DFT results

[HSE06 on r2SCAN geometries] glassy InGaZnO4, O atom (bonded to 1 In and 2 Ga; 2.73 Å from the defect) at interstitial H (charge -1; as H on metal; nearest metals Ga at 1.6 Å, Zn at 1.8 Å, Zn at 2.9 Å, Zn at 3.2 Å and Zn at 3.3 Å) (remark: such values missed their lab check; a learned potential made the glass; the structure isn't a minimum in HSE06; usually not the lowest form at this charge): NQCC C_Q for ¹⁷O = 5.27 MHz